Calculated properties

| crystal | space group | system | method | calculated energy gap [eV] |
|---|---|---|---|---|
| laurionite-type HPbOBr | - | (100) surface plane, film 3.6 angstroms in thickness | HSE06@PBE | 3.59 |
| Re3MoSb2S4 | Pm | - | SCAN | 0.00 |
| LiZnP | - | (110) film, about 14 Å thick, with In for the outermost Li | HSE06@PBE | 1.38 |
| Heusler Ni2MnSn | Fm-3m, cubic | (110) surface plane, film 4.2 angstroms in thickness | DFT-LDA | 0.00 |